First-principles data

We ran DD-PBE0 on HSE06 geometries on a Mn<sub>Zn</sub> center in ZnO (charge +1, spin 2, about Cs symmetry, nucleus: Zn with 4 O at 1.95 to 2.02 Å, 3.26 Å from the atom with the most spin, mean of 2 alike) and found that its quadrupole coupling eQVzz/h of ⁶⁷Zn is 10.5 MHz and its net spin on the atom (in its Voronoi cell) is 0.005 electrons.